Calculated properties

Task: estimate the r2SCAN result for the (010) face of Ag2SiO3 (silver metasilicate) in P212121, #19 (outermost layer Ag, subsurface O and AgSi, from the bulk band edges).
Answer: ionization potential 6.1 eV

Task: estimate the HSE06 result for the (-111) surface of CuB2S4O16 in P-1 (ending in 2 O over B, from the bulk band edges).
Answer: ionization potential 9.7 eV

Q: What does r²SCAN+rVV10 give for AsSe2(001) surface in C2/m, #12 (outermost layer Se, subsurface Se and As)?
A: The outer atoms move out from slab middle (Se) is 0.02 Å.

Task: estimate the r2SCAN result for the (001) face of NbAs2 (niobium diarsenide) in C2/m, #12 (outermost layer As, subsurface Nb).
Answer: tensile surface stress averaged over directions 2.8 N/m

Task: estimate the HSE06 result for the (100) surface of NaPb2IO6 in P21/c (ending in half a plane of Na over O, from the bulk band edges).
Answer: electron affinity 1.2 eV

Q: What does r2SCAN give for an excess electron self-trapped as a small polaron in brownmillerite barium indate (remark: no self-trapped carrier was found)?
A: The trapping energy is 0.00 eV.

Q: What does r2SCAN give for Ba4B2ON4(001) surface in Cmce, #64 (outermost layer Ba, subsurface 2 N, from the bulk band edges)?
A: The ionization potential is 3.5 eV.

Task: estimate the r2SCAN result for Y7Au2Te2(010) surface in Imm2, #44 (outermost layer Y, subsurface Y and Y).
Answer: work function 3.3 eV